First-principles data

Compound	Symmetry	Case	Method	Remark	Result
ferroelectric LiTaO3 (11-20)	-	film thickness 7.7 Å	PW91	doubtful: it includes the strain energy of another functional's geometry	surface energy 1.4 J/m²
Na3LiNb4O12	R3	-	GGA-PBE	-	calculated band gap 4.0 eV